At the DFT (r2SCAN) level, the (112̄0) surface of 2H-Ge (8.0-Å-thick slab passivated with hydrogen) shows a distance between the slab's top and bottom atomic planes, not counting H of 5.917 Å and a minimum interatomic distance excluding H atoms of 2.432 Å.

At the DFT (PBE) level, the (111) surface of C [Fd3̄m] (16.5-Å-thick slab passivated with hydrogen) shows a distance between the slab's top and bottom atomic planes, not counting H of 14.92 Å and a minimum interatomic distance excluding H atoms of 1.538 Å.

At the DFT (PBEsol) level, the (101̄1) surface of Ge3 Si1 [R3̄m] (6.8-Å-thick slab passivated with hydrogen) shows a distance between the slab's top and bottom atomic planes, not counting H of 6.157 Å and a minimum interatomic distance excluding H atoms of 2.346 Å.

At the DFT (PBE) level, the (110) surface of α-Sn (7.0-Å-thick slab passivated with hydrogen) shows a distance between the slab's top and bottom atomic planes, not counting H of 4.572 Å and a minimum interatomic distance excluding H atoms of 2.847 Å.